Simulation summary

At the DFT (LDA) level, MgHg₂Zn₃Te₆ [No. 8] (remark: doubtful: it includes the strain energy of another functional's geometry) shows an E_form of -0.35 eV per atom.
According to DFT (LDA), CoNiAgCu [No. 25] has a magnetocrystalline anisotropy energy (positive for an easy axis) of 0.069 meV/atom, a magnetocrystalline anisotropy energy density (positive for an easy axis) of 0.932 MJ/m³, an element-resolved orbital moment for the most magnetic element of 0.113 Bohr magnetons, a Hill-averaged Poisson ratio of 0.356, a longitudinal acoustic velocity (polycrystalline average) of 5.246 km s⁻¹ and a transverse sound velocity v_t of the polycrystalline aggregate of 2.484 km s⁻¹.
At the DFT-HSE06 level, TaCr₃Al₂C₂ [No. 156] (remark: without LO-TO splitting) shows a maximum zone-center phonon frequency (no LO-TO splitting) of 717 cm⁻¹.
At the TM level, MnGe2 [P4/mmm] (spins alternating (110) planes) (remark: doubtful: it includes the strain energy of another functional's geometry) shows an E − E_FM (FM-initialized reference) of 100.0 meV per Mn atom.
At the PET-OMAD-S (machine-learned potential) level, LaAuSbBi [No. 25] (remark: without LO-TO splitting) shows a maximum zone-center phonon frequency (no LO-TO splitting) of 138 cm⁻¹.
At the MACE-MPA-0 (machine-learned potential) level, Hf₅Mn₄Cu [No. 123] shows an E_form of -0.19 eV per atom.
At the TASK level, MoGaO₂ [No. 166] shows an electronic density of states near the Fermi level (within about 0.2 eV) of 0.288 states/eV per atom and a Fermi velocity averaged over the Fermi surface of 6.720 10⁵ m/s.
According to DFT-r2SCAN, Ti2MnRh2PdGa2 [P-4m2] has a bulk modulus B_0 of 204 GPa.